Simulation summary

Compound	Symmetry	System	Method	Result
Ag7Al8CuO16	P-6m2	-	HSE06	calculated band gap 2.76 eV
AsNb2Ni (001) surface	P21/m	NSP calculation	r2SCAN	work function 3.39 eV
orthorhombic CdCu2GeSe4	-	-	r2SCAN+rVV10	shear modulus 24 GPa; Young's modulus 65 GPa
PuNi3-type Ni3Pr (0001) surface	-	-	r2SCAN	work function 2.84 eV